| crystal | system | theory | remark | desorption energy of the etching product [eV] |
|---|---|---|---|---|
| HfF4(100) | reaction Hf(acnac)2* + 2 F* → Hf vacancy + HfF2(acnac)2(g) (acnac = 4-iminopent-2-en-2-olate) at a top Hf atom (originally bonded to 6 F), 1.52 nm² cell | rev-vdW-DF2//r²SCAN+rVV10 | not checked against measurements; a state may be metastable | 2.95 |
| CuI(110) | reaction Cu* + I* → Cu vacancy + CuI(g) at a top Cu atom (originally bonded to 3 I), 1.52 nm² cell | ωB97M-V//r²SCAN+rVV10 | not checked against measurements; includes a rearrangement of the surface; the vacancy's form may be peculiar to r2SCAN+rVV10 | 3.94 |
| non-crystalline HfO2 with 6.7 F atoms per square nanometre | reaction Hf* + 4 F* → Hf vacancy + HfF4(g) at a top Hf atom (originally bonded to 5 F and 1 O), 1.19 nm² cell | ωB97M-V//r²SCAN+rVV10 | not checked against measurements; one patch of a glass that a learned potential made; the surface is metastable, as it has a lower form | 4.49 |
| α-AlF3(01-12) at its fivefold site | reaction Al(C2H5)3* → Al vacancy + Al(C2H5)3(g) at a top Al atom (originally bonded to 5 F), 1.92 nm² cell | RPBE//r²SCAN+rVV10 | not checked against measurements; a state may be metastable | 1.00 |
| LaF3(0001) | reaction La(C2H5)* + 2 F* → La vacancy + LaF2(C2H5)(g) at a top La atom (originally bonded to 9 F), 1.33 nm² cell | RPBE//r²SCAN+rVV10 | not checked against measurements | 2.54 |
| fluorinated wz-ZnO(10-10), 11.9 F nm⁻² | reaction ZnCl* + F* → Zn vacancy + ZnFCl(g) at a top Zn atom (originally bonded to 4 F and 1 O), 1.34 nm² cell | ωB97M-V//r²SCAN+rVV10 | not checked against measurements; the surface is metastable, as it has a lower form | 2.56 |
| NiCl2(10-14) | reaction NiBr* + Cl* → Ni vacancy + NiClBr(g) at a top Ni atom (originally bonded to 5 Cl), 1.44 nm² cell | HSE06-D3(BJ)//r²SCAN+rVV10 | not checked against measurements | 3.33 |
| F-terminated bixbyite Y2O3(111) (3.1 F nm⁻²) | reaction YCl3* → Y vacancy + YCl3(g) at a top Y atom (originally bonded to 3 O and 3 F), 1.94 nm² cell | RPBE//r²SCAN+rVV10 | not checked against measurements; a state may be metastable | 5.65 |
| Mo(110) with an adatom | reaction Mo(hfac)* → Mo(hfac)(g) at the added Mo atom (originally bonded to 4 Mo), 1.75 nm² cell | RPBE//r²SCAN+rVV10 | not checked against measurements; a state may be metastable | 4.24 |
| β-ZrF4(-111) | reaction Zr(PMe3)2* + 4 F* → Zr vacancy + ZrF4(PMe3)2(g) at a top Zr atom (originally bonded to 6 F), 1.80 nm² cell | r²SCAN+rVV10 | not checked against measurements; a state may be metastable | 3.01 |
| a-AlOF | reaction Al(C2H5)3* → Al vacancy + Al(C2H5)3(g) at a top Al atom (originally bonded to 4 F and 2 O), in a rebuilt form of the surface, 1.39 nm² cell | HSE06-D3(BJ)//r²SCAN+rVV10 | not checked against measurements; a state may be metastable; one site of one small amorphous model | 2.06 |
| 5-coordinated surface site of GaF3 (01-12) | reaction Ga(TMEDA)* + 3 F* → Ga vacancy + GaF3(TMEDA)(g) (TMEDA = tetramethylethylenediamine) at a top Ga atom (originally bonded to 5 F), 2.01 nm² cell | RPBE//r²SCAN+rVV10 | not checked against measurements | 1.45 |